First-principles data

[HSE06 hybrid DFT] beta-trisilicon tetranitride (P63/m), silicon-on-nitrogen antisite (Si_N): E(2+/+) - E_VBM = 0.22 eV, E_CBM - E(2+/+) = 5.55 eV, E(+/-) - E_VBM = 3.23 eV, E_CBM - E(+/-) = 2.54 eV
[r²SCAN+rVV10 with HSE06 band edges] barium diselenide (C2/c), chlorine-for-selenium substitution (Cl_Se): E(+/-) - E_VBM = 0.62 eV, E_CBM - E(+/-) = 1.02 eV
[r²SCAN+rVV10 with HSE06 band edges] InScTe3 (Cmc21), zirconium-for-scandium substitution (Zr_Sc): E(+/0) - E_VBM = 0.89 eV, E_CBM - E(+/0) = 0.27 eV
[HSE06 hybrid DFT] CdMg2Se3 (Cc), selenium interstitial (Se_i) (remark: further charges may be stable): E(2+/0) - E_VBM = 0.67 eV, E_CBM - E(2+/0) = 2.22 eV
[r²SCAN with HSE06 band edges] M-type lutetium orthotantalate, chlorine-for-oxygen substitution (Cl_O), 8f site at (0.16, 0.29, 0.66) (remark: further charges may be stable): E(+/0) - E_VBM = 4.23 eV, E_CBM - E(+/0) = 1.49 eV
[r2SCAN meta-GGA] monoclinic hafnium(IV) oxide, hydrogen–tin complex (H_i–Sn_Hf): E(+/-) - E_VBM = 3.23 eV, E(-/3-) - E_VBM = 3.93 eV
[r²SCAN with HSE06 band edges] celsian-type Al2BaGe2O8, gallium-for-germanium substitution (Ga_Ge), 8f site at (0.14, 0.07, 0.89): E(0/-) - E_VBM = 2.29 eV, E_CBM - E(0/-) = 3.64 eV
[r²SCAN with HSE06 band edges] MgGeTeO6 (P-31c), oxygen monovacancy (V_O) (remark: further charges may be stable): E(2+/+) - E_VBM = 1.84 eV, E_CBM - E(2+/+) = 2.89 eV, E(+/0) - E_VBM = 2.25 eV, E_CBM - E(+/0) = 2.48 eV
[DD-RSH-CAM] ScYO2Se (P21/m), oxygen monovacancy (V_O), 2e site (0.97, 0.25, 0.1) (remark: further charges may be stable): E(2+/+) - E_VBM = 2.29 eV, E_CBM - E(2+/+) = 1.54 eV, E(+/0) - E_VBM = 2.64 eV, E_CBM - E(+/0) = 1.19 eV
[HSE06 hybrid DFT] RhSF (P3m1), rhodium interstitial (Rh_i): E(3+/2+) - E_VBM = 0.25 eV, E_CBM - E(3+/2+) = 1.80 eV, E(2+/+) - E_VBM = 0.80 eV, E_CBM - E(2+/+) = 1.24 eV, E(+/0) - E_VBM = 1.64 eV, E_CBM - E(+/0) = 0.40 eV
[HSE06 hybrid DFT] InCuGeSe4 (I-4), antimony-for-germanium substitution (Sb_Ge): E(+/0) - E_VBM = 0.94 eV, E_CBM - E(+/0) = 0.79 eV, E(0/-) - E_VBM = 0.99 eV, E_CBM - E(0/-) = 0.75 eV
[HSE06 hybrid DFT] chalcopyrite copper thiogallate (I-42d), copper-on-gallium antisite (Cu_Ga): E(0/-) - E_VBM = 0.38 eV, E_CBM - E(0/-) = 1.77 eV, E(-/2-) - E_VBM = 1.11 eV, E_CBM - E(-/2-) = 1.03 eV